Computed values

In3Ga2P5 (I-4m2); PET-OMAD-S (machine-learned potential); elastic modulus C$_{44}$: 44.70 GPa; ν$_{VRH}$: 0.288; empirically estimated Vickers hardness: 5.185 GPa; longitudinal acoustic velocity (polycrystalline average): 5.022 km s⁻¹; transverse elastic wave velocity in the polycrystal: 2.741 km s⁻¹; θ$_{D}$ from the mean sound velocity: 319.1 K
Mg-Ir-Cu-Al compound MgIrCuAl (F-43m); PBEsol; elastic modulus C$_{44}$: 96.95 GPa; isotropically averaged Drude plasma energy: 6.991 eV; direction-averaged ρλ: 9.207 10⁻¹⁶ Ω m²; ν$_{VRH}$: 0.352
Cu$_{2}$TeI$_{6}$ (R-3); rVV10; elastic modulus C$_{44}$: 5.52 GPa; maximum zone-centre vibrational frequency of the computational cell: 173.6 cm^-1; ν$_{VRH}$: 0.312
HfGe4SiN8 (R3m); PET-OMat-S (machine-learned potential); elastic modulus C$_{44}$: 130.8 GPa; ν$_{VRH}$: 0.220; longitudinal acoustic velocity (polycrystalline average): 7.539 km s⁻¹; transverse elastic wave velocity in the polycrystal: 4.517 km s⁻¹; θ$_{D}$ from the mean sound velocity: 678.2 K
LaAl$_{2}$SiSn (P3m1); PET-OMAD-S (machine-learned potential); elastic modulus C$_{44}$: 26.48 GPa; ν$_{VRH}$: 0.366; longitudinal acoustic velocity (polycrystalline average): 4.360 km s⁻¹; transverse elastic wave velocity in the polycrystal: 2.007 km s⁻¹; θ$_{D}$ from the mean sound velocity: 234.6 K
Hf-Ir compound Hf$_{2}$Ir (P4/mmm); MACE-MPA-0 (machine-learned potential); elastic modulus C$_{44}$: 57.98 GPa; ν$_{VRH}$: 0.380; longitudinal acoustic velocity (polycrystalline average): 3.642 km s⁻¹; transverse elastic wave velocity in the polycrystal: 1.603 km s⁻¹; θ$_{D}$ from the mean sound velocity: 201.9 K
Pd-Pt-Ag-Zn compound PdPtAgZn (I4/mmm); SevenNet-0 (machine-learned potential); elastic modulus C$_{44}$: 61.74 GPa; ν$_{VRH}$: 0.388; longitudinal acoustic velocity (polycrystalline average): 4.040 km s⁻¹; transverse elastic wave velocity in the polycrystal: 1.730 km s⁻¹; θ$_{D}$ from the mean sound velocity: 232.7 K
FeGa2Te4 (P-42m); MACE-MPA-0 (machine-learned potential) (remark: not the ground state); elastic modulus C$_{44}$: 24.98 GPa; ν$_{VRH}$: 0.277; longitudinal acoustic velocity (polycrystalline average): 3.283 km s⁻¹; transverse elastic wave velocity in the polycrystal: 1.824 km s⁻¹; θ$_{D}$ from the mean sound velocity: 192.1 K
K$_{5}$AuSb$_{2}$ (potassium gold antimonide) (R-3m); MACE-MPA-0+D3(BJ) (machine-learned potential); elastic modulus C$_{44}$: 3.59 GPa; ν$_{VRH}$: 0.327
Sc-Mo-Al compound Sc$_{2}$MoAl$_{3}$ (R-3m); PET-OMAD-S (machine-learned potential); elastic modulus C$_{44}$: 55.94 GPa; ν$_{VRH}$: 0.273; longitudinal acoustic velocity (polycrystalline average): 6.302 km s⁻¹; transverse elastic wave velocity in the polycrystal: 3.523 km s⁻¹; θ$_{D}$ from the mean sound velocity: 447.6 K
In$_{2}$AlAs$_{3}$ (indium aluminum arsenide) (P-3m1); PET-MAD-S 1.6 (machine-learned potential); elastic modulus C$_{44}$: 35.25 GPa; ν$_{VRH}$: 0.299; longitudinal acoustic velocity (polycrystalline average): 4.250 km s⁻¹; transverse elastic wave velocity in the polycrystal: 2.277 km s⁻¹; θ$_{D}$ from the mean sound velocity: 272.9 K
W2STe3 (P-3m1); rVV10; elastic modulus C$_{44}$: 14.33 GPa; ν$_{VRH}$: 0.226
ScCoH$_{6}$ (scandium cobalt hydride) (R-3m); SevenNet-l3i5 (machine-learned potential); elastic modulus C$_{44}$: 14.93 GPa; ν$_{VRH}$: 0.401; longitudinal acoustic velocity (polycrystalline average): 6.726 km s⁻¹; transverse elastic wave velocity in the polycrystal: 2.736 km s⁻¹; θ$_{D}$ from the mean sound velocity: 490.4 K
ordered TiIn$_{0.2}$Al$_{0.8}$ (P4/mmm); PET-MAD-S 1.6 (machine-learned potential); elastic modulus C$_{44}$: 98.50 GPa; ν$_{VRH}$: 0.247; longitudinal acoustic velocity (polycrystalline average): 6.550 km s⁻¹; transverse elastic wave velocity in the polycrystal: 3.795 km s⁻¹; θ$_{D}$ from the mean sound velocity: 490.6 K
Mo-Ti-Mn compound Mo$_{2}$Ti$_{3}$Mn (R-3m); SevenNet-l3i5 (machine-learned potential); elastic modulus C$_{44}$: 30.80 GPa; ν$_{VRH}$: 0.405; longitudinal acoustic velocity (polycrystalline average): 5.189 km s⁻¹; transverse elastic wave velocity in the polycrystal: 2.075 km s⁻¹; θ$_{D}$ from the mean sound velocity: 281.2 K
KLaSe$_{2}$ (potassium lanthanum selenide) (P6$_{3}$/mmc); SevenNet-0 (machine-learned potential); elastic modulus C$_{44}$: 14.26 GPa; ν$_{VRH}$: 0.285; longitudinal acoustic velocity (polycrystalline average): 3.510 km s⁻¹; transverse elastic wave velocity in the polycrystal: 1.923 km s⁻¹; θ$_{D}$ from the mean sound velocity: 199.0 K
MgCaTe$_{2}$ (magnesium calcium telluride) (P4/mmm); PBEsol; elastic modulus C$_{44}$: 20.82 GPa; ν$_{VRH}$: 0.245; longitudinal acoustic velocity (polycrystalline average): 4.172 km s⁻¹; transverse elastic wave velocity in the polycrystal: 2.425 km s⁻¹; θ$_{D}$ from the mean sound velocity: 261.5 K
YTiC (yttrium titanium carbide) (P4/nmm); MACE-MPA-0 (machine-learned potential); elastic modulus C$_{44}$: 52.31 GPa; ν$_{VRH}$: 0.253; longitudinal acoustic velocity (polycrystalline average): 5.598 km s⁻¹; transverse elastic wave velocity in the polycrystal: 3.220 km s⁻¹; θ$_{D}$ from the mean sound velocity: 410.8 K
CuIn3P2Se2 (P-4m2); PET-OMAD-S (machine-learned potential); elastic modulus C$_{44}$: 34.75 GPa; ν$_{VRH}$: 0.320; longitudinal acoustic velocity (polycrystalline average): 4.268 km s⁻¹; transverse elastic wave velocity in the polycrystal: 2.198 km s⁻¹; θ$_{D}$ from the mean sound velocity: 251.5 K
W-Ni compound WNi$_{8}$ (I4/mmm); MACE-MPA-0 (machine-learned potential); elastic modulus C$_{44}$: 127.8 GPa; ν$_{VRH}$: 0.304; longitudinal acoustic velocity (polycrystalline average): 5.645 km s⁻¹; transverse elastic wave velocity in the polycrystal: 2.993 km s⁻¹; θ$_{D}$ from the mean sound velocity: 442.8 K
ordered Hg$_{0.6}$Zn$_{0.4}$Te (I-4m2); PET-OMAD-S+D3(BJ) (machine-learned potential); elastic modulus C$_{44}$: 21.33 GPa; ν$_{VRH}$: 0.368; longitudinal acoustic velocity (polycrystalline average): 3.044 km s⁻¹; transverse elastic wave velocity in the polycrystal: 1.393 km s⁻¹; θ$_{D}$ from the mean sound velocity: 149.4 K
TiW2Ir (P42/mmc); PET-OMat-S (machine-learned potential); elastic modulus C$_{44}$: 91.44 GPa; ν$_{VRH}$: 0.305; longitudinal acoustic velocity (polycrystalline average): 5.083 km s⁻¹; transverse elastic wave velocity in the polycrystal: 2.692 km s⁻¹; θ$_{D}$ from the mean sound velocity: 357.7 K
TiSi$_{2}$S$_{6}$ (P-31m); HSE06; elastic modulus C$_{44}$: 77.83 GPa; ν$_{VRH}$: 0.249; longitudinal acoustic velocity (polycrystalline average): 7.993 km s⁻¹; transverse elastic wave velocity in the polycrystal: 4.621 km s⁻¹; θ$_{D}$ from the mean sound velocity: 593.3 K
AgHg$_{2}$InTe$_{4}$ (silver mercury indium telluride) (I-42m); PET-OMAD-S (machine-learned potential); elastic modulus C$_{44}$: 17.83 GPa; ν$_{VRH}$: 0.364; longitudinal acoustic velocity (polycrystalline average): 2.876 km s⁻¹; transverse elastic wave velocity in the polycrystal: 1.330 km s⁻¹; θ$_{D}$ from the mean sound velocity: 137.8 K